When NbS2 (phase not stated) is measured, the formation enthalpy is -356 kJ/mol, or -1.23 eV/atom (298.15 K). We ran r2SCAN+D3(BJ) on 2H-NbS2 (space group P63/mmc) (started as trigonal prismatic (2H)) and found that its formation energy is -1.3 eV/atom. We ran r²SCAN on Ca2N2Br (space group C2/c, monoclinic) and found that its formation energy is -1.3 eV/atom. When PtCo2PdNi4 (space group Pmmm, orthorhombic) is calculated with r²SCAN (remark: doubtful: it includes the strain energy of another functional's geometry), the formation energy is 0.0 eV/atom. When YZnGa (space group P-6m2, hexagonal) is calculated with GGA-PBEsol, the formation energy is -0.6 eV/atom. When Pt3Rh3Al2 (space group Pmmm) is calculated with HSE (remark: doubtful: it includes the strain energy of another functional's geometry), the formation energy is -0.7 eV/atom. When IrF2I2 (space group Cmmm, orthorhombic) is calculated with r²SCAN (remark: doubtful: it includes the strain energy of another functional's geometry), the formation energy is -1.0 eV/atom. When Ba2SrCaS4 (space group Imma, orthorhombic) is calculated with HSE, the formation energy is -2.3 eV/atom. When W2MoS4Te2 (space group P3m1) is calculated with HSE06+D3(BJ) (remark: doubtful: it includes the strain energy of another functional's geometry), the formation energy is -0.7 eV/atom. We ran BEEF-vdW on VSn (space group P213) and found that its formation energy is 0.1 eV/atom. We ran r²SCAN on 211 MAX phase Zr2AlC and found that its formation energy is -0.8 eV/atom. When Ca4Zr3O10 (space group I4/mmm, tetragonal) is calculated with r²SCAN, the formation energy is -3.4 eV/atom. When Hf3Zr3FeBi2 (space group P-62m) is calculated with AM05, the formation energy is -0.4 eV/atom. We ran OFR2 on NiAg6 (space group R-3m) (remark: doubtful: it includes the strain energy of another functional's geometry) and found that its formation energy is 0.1 eV/atom. When RuNi3Cu2 (space group P3m1, trigonal) is calculated with r²SCAN (remark: doubtful: it includes the strain energy of another functional's geometry), the formation energy is 0.1 eV/atom. We ran r²SCAN on AgSn (space group Pm-3m, cubic) and found that its formation energy is 0.2 eV/atom. We ran LDA on Ni2BiSbAs2 (space group P21) (remark: doubtful: it includes the strain energy of another functional's geometry) and found that its formation energy is -0.1 eV/atom. We ran PET-MAD-S 1.6 (machine-learned potential) on LaPtAuAl2 (space group P4/nmm) and found that its formation energy is -1.1 eV/atom. We ran r²SCAN on SrPbCu4O6 (space group C2/m) and found that its formation energy is -1.2 eV/atom. We ran r2SCAN+D3(BJ) on TiSn2NbTe8 (space group P3m1, trigonal) and found that its formation energy is -0.4 eV/atom. We ran OFR2 on Te2SbAsCl2 (space group Cm, monoclinic) (remark: doubtful: it includes the strain energy of another functional's geometry) and found that its formation energy is -0.4 eV/atom. When In4Ge4Te3S (space group Pm, monoclinic) is calculated with r2SCAN+D3(BJ), the formation energy is -0.3 eV/atom. We ran HSE on Hg2Al3 (space group P-3m1, trigonal) and found that its formation energy is 0.2 eV/atom. We ran GGA-PBEsol on Y2Pd4In3 (space group P-3m1, trigonal) and found that its formation energy is -0.7 eV/atom. When BiInS3 (space group R3m, rhombohedral) is calculated with r2SCAN+D3(BJ), the formation energy is -0.7 eV/atom.